First-principles data

Bi3SbTe6 in R3m, no. 160 | rev-vdW-DF2 | mean atomic volume: 34.2 Å3/atom